Calculated properties

| Crystal | Symmetry | System | Method | Remark | Result |
|---|---|---|---|---|---|
| IrSn₂ | - | (311) slab, thickness ≈ 8 Å, Ga substituted for the outermost Sn | PBEsol | - | calculated energy band gap 0.0 eV |
| HfIr₂Zn | Fm3̄m | (110) surface plane, 11.0 Å thin film | HSE06 | - | workfunction 4.6 eV |
| GeSi₇Sn₆ | Imm2 | point defect Mg_Sn (site 6 of 6), substituted fraction x = 1/12 | r2SCAN | doubtful | substitution energy 1.4 eV |
| Hf4Zr2CN5 | C2/m | (010) surface, 4.8 Å film | HSE06 | - | average DOS within approximately ±0.2 eV of the Fermi level 0.423 states/eV per atom |
| rock salt MgO | - | point defect Au_Mg, substituted fraction x = 1/16 | HSE06 | - | calculated energy of the lowest unoccupied state relative to the highest occupied state 2.167 eV; total magnetic moment per cell 1 μB; largest local spin magnetic moment μ_spin 0.541 μB |
| O₃VZn | Cmcm | (010) surface plane, 20.3 Å thin film | BEEF-vdW | doubtful: it includes the strain energy of another functional's geometry | surface energy σ 0.7 J m⁻² |
| YZrAs | I4/mmm | (100) surface, 4.0 Å film | PBEsol | - | workfunction 3.4 eV |
| Mo₂Ni | I4/mcm | (101) surface plane, 7.4 Å thin film | LDA | - | workfunction 4.8 eV |